Simulation summary

monoclinic Al3 Ga2 In1 N6 [Cm, monoclinic] ([100] axis strained uniaxially by +3%) was studied in PBEsol, where its calculated smallest valence-to-conduction band gap at the same k-point equals 2.245 eV. monoclinic protactinium oxytribromide (PaOBr3) [C2/m, monoclinic] (sheared by +2.4% between the [100] and [010] axes) was studied in rVV10, where its calculated band gap equals 1.65 eV. Within PBE, tetragonal ordered Re3Si0.5Ge0.5C [P4/mmm, tetragonal] is found to have a density of states within about 0.2 eV of the Fermi energy of 0.961 states/eV per atom. gray As [R-3m] was studied in r2SCAN+D3(BJ), where its energy relative to the Pm-3m phase equals -119.0 meV atom⁻¹. tetragonal ordered GaSb0.25As0.5P0.25 [P-42m, tetragonal] was studied in PBEsol, where its volume equals 23.4 Å3/atom. Within PBE+SOC, trigonal Ge4 Ru3 Si1 [P3m1, trigonal] (-2.25% biaxial strain parallel to (0001), zero out-of-plane strain) is found to have a density of states within about 0.2 eV of the Fermi energy of 0.710 states/eV per atom. NaCl-type indium arsenide was studied in WC, where its elastic stiffness constant C44 equals 17.64 GPa, its νH equals 0.321, its polycrystalline longitudinal sound velocity equals 4.002 km/s, its transverse acoustic velocity vT in polycrystalline form equals 2.055 km/s and its Debye temperature from elastic constants equals 242.1 K. Measurements on InAs (F-43m) find a Poisson's ratio of 0.28 (polycrystal), a longitudinal speed of sound of 4.35 km/s, a transverse speed of sound of 2.35 km/s and a Debye temperature of 249 K (bulk value). PtNiO2 [R-3m] was studied in PBEsol (remark: not the ground state), where its density of states within about 0.2 eV of the Fermi energy equals 0.505 states/eV per atom, its spin polarization ratio near the Fermi energy equals 59.13 % and its maximum local spin moment equals 0.813 μB.